InGaSe₂ in P1̄, triclinic
functional: DFT-PBEsol
bulk modulus B_0: 23 GPa

VCo3Ni3 in P63/m
functional: DFT-PBEsol
bulk modulus B_0: 238 GPa

Ba₈ZnGa₂ in C2/m, monoclinic
functional: DFT (r2SCAN)
bulk modulus B_0: 14 GPa

HfNb₂B₄ in Immm, orthorhombic
functional: PET-OMAD-S (machine-learned potential)
bulk modulus B_0: 233 GPa

KLiNb2O6 in R3
functional: optB88-vdW
bulk modulus B_0: 48 GPa

Rb₅CuBi₂ in R3̄m, rhombohedral
functional: hybrid DFT (HSE06)
bulk modulus B_0: 14 GPa

Ca₈Pd₃Au₃Zn₂ in Fmm2, orthorhombic
functional: MACE-MPA-0 (machine-learned potential)
bulk modulus B_0: 42 GPa

Au₅Ag₄Al in P4/mmm, tetragonal
functional: PET-MAD-S 1.6 (machine-learned potential)
bulk modulus B_0: 105 GPa

Ca₃MgS₂O₂ in Cmmm, orthorhombic
functional: vdW-DF-cx
bulk modulus B_0: 73 GPa

RbLiWO₄ in I4̄, tetragonal
functional: DFT-PBEsol
bulk modulus B_0: 21 GPa

Th₂S₂SeH₂ in R3̄m, rhombohedral
functional: PET-OMat-S+D3(BJ) (machine-learned potential)
bulk modulus B_0: 52 GPa

WRu₂Pt in Cmcm, orthorhombic
functional: MACE-MPA-0 (machine-learned potential)
bulk modulus B_0: 349 GPa